Calculated properties

compound & space group & case & observed & functional & result \\
\hline
beta-BeO & - & ε_[100] = +3%, uniaxial & unstrained BeO (P63mc): band gap 10.5 eV & DFT-HSE06 & calculated band gap 9.0 eV \\
CuAgCdSnS2Te2 & C2 & - & - & HISS & m$_e$* 0.14 m0 \\
Sr$_2$AgMg & Amm2, No. 38 & - & - & SevenNet-l3i5 (machine-learned potential) & lowest zone-center optical phonon frequency (negative if imaginary) 54.24 cm⁻¹ \\
Mo$_2$ReSSe$_5$ & Cm, No. 8 & biaxially strained by -2.4% in the (001) plane, cell otherwise fixed & - & DFT (LDA) & mean density of states in a window of roughly ±0.2 eV centred on E$_F$ 0.413 states/eV per atom \\
wurtzite CdO & - & biaxially strained by +4.5% in the (10$\bar{1}$0) plane, cell otherwise fixed & unstrained CdO (rocksalt, Fm-3m): smallest direct gap 2.3 eV (optical band gap) & HISS & calculated minimum direct band gap 1.786 eV; energy difference ΔE with respect to the unstrained lattice 44.56 meV/atom; ⟨σ$_∥$⟩ (tension positive) 9.121 GPa \\
CsRbHOBr & Cm & - & - & DFT-PBEsol & lowest zone-center optical phonon frequency (negative if imaginary) 31.43 cm⁻¹; mean clamped-ion dielectric constant 2.661; zero-frequency electronic refractive index (directional average) 1.631 \\
FrCs$_3$Br$_4$ & Cmmm, No. 65 & biaxial ε$_∥$ = -2.25%, (010) plane & - & DFT-r2SCAN & lowest zone-center optical phonon frequency (negative if imaginary) 21.11 cm⁻¹; mean clamped-ion dielectric constant 2.522; zero-frequency electronic refractive index (directional average) 1.588 \\
Ag2MnPbTe4 & I-42m & - & - & PBEsol+SOC & net spin moment 0.5 μ_B/atom \\